Simulation summary

alpha-quartz SiO₂, Ge at the Si position paired with C at the Si position, charge +1, spin 1/2, about C1 symmetry, nucleus: Si with 4 O at 1.61 to 1.62 Å, 4.17 Å from the atom with the most spin; PBEsol on HSE06 geometries; N↑ − N↓ in the atom's Voronoi cell 0.000 electrons
monoclinic HfO₂ in P2₁/c, no. 14, vacant Hf site, charge -3, spin 1/2, about C1 symmetry, nucleus: Hf with 7 O at 2.03 to 2.28 Å, 2.05 Å from the atom with the most spin; HSE (remark: this charge is never the stable one); N↑ − N↓ in the atom's Voronoi cell -0.013 electrons; integrated s spin density inside the atomic PAW sphere -0.001 electrons; d-orbital spin population in the atom's PAW sphere -0.013 electrons
4H-SiC in P63mc, O on C's site next to P on Si's site, 4H polytype, charge +2, spin 1/2, on the hexagonal site of C and the quasi-cubic site of Si, about Cs symmetry, nucleus: Si with 4 C at 1.87 to 1.91 Å, 2.91 Å from the atom with the most spin; DD-PBE0 on HSE06 geometries; N↑ − N↓ in the atom's Voronoi cell 0.027 electrons
diamond cubic Si in Fd-3m, interstitial Os, charge -1, spin 1/2, about D2d symmetry, nucleus: Si with 4 Si at 2.35 to 2.38 Å and 1 Os at 2.70 Å, 2.7 Å from the atom with the most spin, mean of 4 alike; r2SCAN on HSE06 geometries; N↑ − N↓ in the atom's Voronoi cell 0.008 electrons
zinc-blende SiGe in F-43m, Cu on Si's site, an ordered alloy, charge -2, spin 1/2, about Cs symmetry, nucleus: Ge with 1 Cu at 2.32 Å and 3 Si at 2.37 to 2.42 Å, 3.72 Å from the atom with the most spin, mean of 2 alike; r2SCAN on HSE06 geometries; N↑ − N↓ in the atom's Voronoi cell 0.057 electrons
beta-Si₃N₄ in P6₃/m, no. 176, interstitial H paired with a Si antisite on the N site, charge +1, spin 1/2, on the N site with 3 Si at a mean 1.74 Å, about Cs symmetry, nucleus: Si with 4 N at 1.70 to 1.83 Å, 4.62 Å from the atom with the most spin; r2SCAN on HSE06 geometries (remark: this charge is never the stable one); N↑ − N↓ in the atom's Voronoi cell 0.008 electrons